DFT results

HSE06 ΔSCF on r²SCAN+rVV10 geometries run on (-111)-oriented monoclinic HfO2 with a hydroxylated surface holding 2.3 terminal OH, 2.3 bridged OH and 2.3 H2O per square nanometre, Si atom (in Cl4Si2; bonded to Cl and Si, and to 2 O of the surface) of reacted Si2Cl6 (split into Cl4Si2 (on O) and 2 × Cl (on Hf)), surface coverage 0.76 nm⁻² (remark: not checked against measurements; other products may be lower) finished: core-level Si 2p3/2 binding-energy shift (relative to Si bonded to 3 Cl and Si in gaseous Si2Cl6) = -1.98 eV